Calculated properties

[PBEsol] TaRu (space group P4/mmm): net moment = 0.00 μB/atom
[HSE06] Cs2ThF6 (space group P-31m): computed least direct gap = 8.18 eV, density = 4.31 g/cm³, energy above competing phases = 52 meV/atom
[r2SCANh] NaLi2As (space group Fm-3m): volume = 16.2 Å³/atom
[r2SCAN] V6Ir6Be2Ge5 (space group P3m1): volume = 15.2 Å³/atom
[the RPA on formation and cohesion (on PBEsol's orbitals)] Li7GaSi (space group P3m1): formation energy by the RPA = -0.21 eV per atom, cohesive energy by the RPA = 2.13 eV per atom
[PBE+U] MnV2O5 (space group P-1): computed least direct gap = 0.53 eV
[PBE] LiOsRh2 (space group Imm2): shear modulus = 72 GPa, Young's modulus = 192 GPa
[r2SCAN] La2SnS5 (space group Pbam): electronic permittivity by r2SCAN = 9.81
[r2SCAN+U+rVV10] titanous chloride (space group C2/c): largest atomic moment = 0.85 μB, magnetisation = 0.13 T, lead of parallel spins over the best other order = 4 meV per magnetic atom
[PBE] CsCuMgF6 (space group Imma): computed band gap = 0.80 eV
[r2SCAN+U] Cs2MnO3 (space group Cmcm): density = 4.86 g/cm³
[r2SCAN] TlCu2S2 (space group I4/mmm): net moment = 0.00 μB/atom
[r2SCAN] SrCaSi2N4 (space group P-1): density = 3.74 g/cm³, energy above competing phases = 14 meV/atom, cohesive energy = 5.45 eV/atom
[r2SCAN] Cu3Pd4O8 (space group Immm): density = 6.25 g/cm³, energy above competing phases = 57 meV/atom, cohesive energy = 3.99 eV/atom, states at Fermi level = 0.30 per eV per atom
[r2SCAN] Hf2Zr2Zn3Ga (space group Fmmm): density = 9.23 g/cm³, energy above competing phases = 79 meV/atom, cohesive energy = 4.24 eV/atom, states at Fermi level = 0.54 per eV per atom
[r2SCAN+U] Cs2Fe(SO4)F2 (space group P-1): energy of formation = -2.20 eV/atom